Computed values

## bare (0001) surface of β-Si<sub>3</sub>N<sub>4</sub>, reaction SiCl3* → SiCl2* + Cl* (further dissociation; following Si2Cl6 → SiCl3* + SiCl3*; the grafted Si is bonded to one N of the surface; SiCl3 = trichlorosilyl), 1.50 nm² cell
transition-state theory on ωB97M-V//r2SCAN+rVV10 results
remark: not checked against measurements; the starting surface has a lower form
base-10 logarithm of the barrier-crossing rate constant in s⁻¹ at 100 °C: 3.9
base-10 logarithm of the barrier-crossing rate constant in s⁻¹ at 200 °C: 5.7
base-10 logarithm of the barrier-crossing rate constant in s⁻¹ at 300 °C: 6.9
base-10 logarithm of the barrier-crossing rate constant in s⁻¹ at 400 °C: 7.8